monoclinic HfO2 in No. 14, Ru interstitial defect (Ru_i), charge +2, spin 1, about Ci symmetry, nucleus: O with 1 Ru at 2.00 Å and 3 Hf at 2.18 to 2.21 Å, 2.0 Å from the atom with the most spin, mean of 2 alike by HSE (remark: the ground state is unsure) -> principal ¹⁷O hyperfine value (smallest in size) 1.10 MHz, principal ¹⁷O hyperfine value (middle in size) 2.02 MHz, principal ¹⁷O hyperfine value (largest in size) -12.6 MHz, core-polarization part of the isotropic ¹⁷O hyperfine coupling 3.24 MHz
alpha-quartz SiO2, Nb replacing Si (Nb_Si), charge 0, spin 1/2, about C2 symmetry, nucleus: O with 1 Si at 1.61 Å and 1 Nb at 1.90 Å, 1.9 Å from the atom with the most spin, mean of 2 alike by HSE -> principal ¹⁷O hyperfine value (smallest in size) 7.89 MHz, principal ¹⁷O hyperfine value (middle in size) -8.70 MHz, principal ¹⁷O hyperfine value (largest in size) 10.1 MHz, core-polarization part of the isotropic ¹⁷O hyperfine coupling 2.78 MHz
corundum (Al2O3), vacancy-Mg pair (V_O–Mg_Al), charge 0, spin 1/2, about C1 symmetry, nucleus: O with 4 Al at 1.85 to 2.00 Å, 1.96 Å from the atom with the most spin by HSE -> principal ¹⁷O hyperfine value (smallest in size) -30.8 MHz, principal ¹⁷O hyperfine value (middle in size) -30.9 MHz, principal ¹⁷O hyperfine value (largest in size) -47.7 MHz, core-polarization part of the isotropic ¹⁷O hyperfine coupling 3.85 MHz